Calculated properties

Compound  Symmetry  System  Functional  Remark  Result  observed
MgSiS3  P21/m  at 300 K  r2SCAN+rVV10  -  frequency at 50% cumulative lattice thermal conductivity 63 cm⁻¹; frequency at 90% cumulative lattice thermal conductivity 212 cm⁻¹  -
orthorhombic MgCd3Te4  Amm2  p-type transport  r2SCAN+SOC  -  Seebeck coefficient at 300 K and a carrier concentration of 1e+18 cm⁻³ 484 μV K⁻¹; Seebeck coefficient at 300 K and a carrier concentration of 1e+19 cm⁻³ 291 μV K⁻¹; Seebeck coefficient at 300 K and a carrier concentration of 1e+20 cm⁻³ 122 μV K⁻¹; Seebeck coefficient at 300 K and a carrier concentration of 1e+21 cm⁻³ 33 μV K⁻¹  -
wurtzite AlP  P63mc  -  DFT-r2SCAN  -  total (electronic + ionic) dielectric constant 9.6  AlP (zincblende, F-43m): static permittivity = 9.8 (298 K)
triclinic CaBi2F12  P-1  -  r2SCAN+rVV10  -  cv at 298 K 0.460 J/(g K)  -
BaZnOSe  P3m1  at 300 K  DFT-r2SCAN  -  lattice thermal conductivity (kL) 3.3 W/mK; isotopically pure κph 3.3 W/mK; κL at 100 nm grain size 2.5 W/mK; lattice thermal diffusivity αL 2.0 mm²/s; volumetric heat capacity at constant volume 1.66 MJ/(m³ K); anharmonic phonon linewidth as a percentage of phonon frequency (weighted by heat capacity) 2.9  -
rhombohedral Rb2Cd(SeO3)2  R-3m  evaluated at temperature T = 300 K  DFT-r2SCAN  -  lattice thermal conductivity along the a axis within a single 100 nm grain 1.4 W/mK; b-axis κph within one 100 nm crystallite 1.4 W/mK; lattice thermal conductivity along the c axis within a single 100 nm grain 0.81 W/mK  -
tetragonal Sr(NH2)2  I41/amd  p-type transport  r2SCAN+SOC  -  peak thermoelectric power factor per relaxation time at 300 K 41 ×10¹⁰ W/(m K² s); peak thermoelectric power factor per relaxation time at 600 K 68 ×10¹⁰ W/(m K² s); peak thermoelectric power factor per relaxation time at 900 K 79 ×10¹⁰ W/(m K² s)  -
monoclinic Rb4RuO5  C2  -  DFT-r2SCAN  has imaginary modes; without LO-TO splitting  highest Γ-point phonon frequency 758 cm⁻¹  -
monoclinic RbCr5S8  C2/m  evaluated at temperature T = 600 K  DFT-r2SCAN  -  lattice thermal conductivity (kL) 2.8 W/mK; isotopically pure κph 2.8 W/mK; κL at 100 nm grain size 2.4 W/mK; lattice thermal diffusivity αL 1.3 mm²/s; volumetric heat capacity at constant volume 2.12 MJ/(m³ K); anharmonic phonon linewidth as a percentage of phonon frequency (weighted by heat capacity) 2.2  -
monoclinic La2ZnMnO6  P21/c  evaluated at temperature T = 600 K  r2SCAN+U  -  lattice thermal conductivity (kL) 2.0 W/mK; isotopically pure κph 2.0 W/mK; κL at 100 nm grain size 1.8 W/mK; lattice thermal diffusivity αL 0.61 mm²/s; volumetric heat capacity at constant volume 3.29 MJ/(m³ K); anharmonic phonon linewidth as a percentage of phonon frequency (weighted by heat capacity) 6.1  -
triclinic BaAg2SnSe3S  P1  p-type transport  HSE06+SOC  -  Seebeck coefficient at 600 K and a carrier concentration of 1e+18 cm⁻³ 466 μV K⁻¹; Seebeck coefficient at 600 K and a carrier concentration of 1e+19 cm⁻³ 272 μV K⁻¹; Seebeck coefficient at 600 K and a carrier concentration of 1e+20 cm⁻³ 107 μV K⁻¹  -
orthorhombic MgZnS2  Pna21  evaluated at temperature T = 300 K  DFT-r2SCAN  -  cubic anharmonic force as a percentage of the harmonic force at classical thermal displacements 21; percentage contribution of four-phonon processes to the scattering of heat-carrying phonons 8; percentage of lattice thermal conductivity from wave-like tunnelling 1  -
olivine NaYGeO4  -  p-type transport  r2SCAN+SOC  -  Seebeck coefficient at 900 K and a carrier concentration of 1e+18 cm⁻³ 800 μV K⁻¹; Seebeck coefficient at 900 K and a carrier concentration of 1e+19 cm⁻³ 601 μV K⁻¹; Seebeck coefficient at 900 K and a carrier concentration of 1e+20 cm⁻³ 403 μV K⁻¹; Seebeck coefficient at 900 K and a carrier concentration of 1e+21 cm⁻³ 206 μV K⁻¹  -
C2H5KN3O3PS2  P-1  electrons  r2SCAN+SOC  The electrons are so heavy that they may hop rather than move in bands, which the calculation assumes  Seebeck coefficient at 900 K and a carrier concentration of 1e+18 cm⁻³ -755 μV K⁻¹; Seebeck coefficient at 900 K and a carrier concentration of 1e+19 cm⁻³ -556 μV K⁻¹; Seebeck coefficient at 900 K and a carrier concentration of 1e+20 cm⁻³ -358 μV K⁻¹; Seebeck coefficient at 900 K and a carrier concentration of 1e+21 cm⁻³ -155 μV K⁻¹  -
monoclinic CrPS4  C2/m  evaluated at temperature T = 300 K  r2SCAN+rVV10  -  median group velocity of heat-carrying phonons along the direction of highest thermal conductivity 3.0 km s⁻¹; median lifetime of the phonons responsible for heat conduction along the easiest heat-flow direction 24 ps  -
Mg6NiO8  Fm-3m  -  r2SCAN+U  -  minimum nickel–oxygen bond distance d_min 1.89 Å; minimum magnesium–oxygen bond distance d_min 2.08 Å  -